Calculated properties

Calculations on ordered Sn₀.₅Si₀.₅O₂ (P312) (biaxially strained by +3% in the (0001) plane) with rigid-ion Morse (force field) yield a mean atomic volume of 21.1 Å^3/atom. With HSE06, we obtain for Ca2BiNbO6 (C2/m) an electron effective mass m* of 0.47 m_e. With PET-OMat-S (machine-learned potential), we obtain for Co₅Pd₂Ni (R3m) a frequency of the lowest Γ-point optical mode (negative values denote imaginary frequencies) of 50.21 1/cm. With HISS+SOC, we obtain for SrTl₂Se₂O₈ (R3̄m) (remark: without LO-TO splitting) a top zone-centre optical mode of 947 1/cm.